compound; symmetry; system; theory; sphere-integrated magnetic moment of the topmost iron atoms [Bohr magnetons]
Fe7Al2; P-3m1; (11-20) surface, ending in Fe7Al2 over Fe7Al2; r2SCAN; 2.83